| crystal | symmetry | theory | cell volume per atom [Å3/atom] |
|---|---|---|---|
| cobalt gallium antimonide Co3Ga2Sb | P4/nmm | r2SCAN | 15 |
| Li4GaAl3O8 | R-3m | r2SCAN | 8 |
| gallium oxide Ga33O47 | Pm | r2SCAN | 11 |
| lithium barium aluminum arsenide LiBaAlAs2 | Fddd | r2SCAN | 24 |
| intermetallic Ta11Pd20Hg8 | Immm | r2SCAN+rVV10 | 17 |
| Mg3Be4P4H2 | R-3m | r2SCAN | 13 |
| silver indium oxide Ag3In4O8 | R-3m | HSEsol | 15 |
| lithium barium aluminum nitride LiBaAl3N4 | P-1 | r2SCAN | 12 |
| WP8O14 | R-3m | r2SCAN | 13 |
| zirconium cobalt arsenide Zr12Co4As13 | P-3m1 | r2SCAN | 19 |
| Al4Ge3O12 | C2/c | r2SCAN | 10 |
| Na6Mg2Al2HfSnO12 | C2 | r2SCAN | 11 |
| ZnIn6Al2GeN10 | P1 | r2SCAN | 14 |
| intermetallic Fe3PdAl4 | P4/mmm | r2SCAN | 13 |
| Zr2Se3S3 | P21/m | r2SCAN | 23 |
| K2TlIn9Ga6O24 | P-3m1 | r2SCAN | 12 |